First-principles data

A vacancy of O next to a vacancy of Sr in tetragonal SrTiO3 (I4/mcm) (charge +1, spin 1/2, on the O site with 4 Sr and 2 Ti at a mean 2.49 Å, about C1 symmetry, nucleus: Sr with 12 O at 2.64 to 2.96 Å, 2.94 Å from the atom with the most spin) was studied in DD-PBE0 on HSE06 geometries (remark: this charge is never the stable one; some of the distortion may be the host's own), where its ⁸⁷Sr quadrupolar coupling constant C_Q equals -19.0 MHz and its Voronoi spin population of the atom equals -0.003 electrons.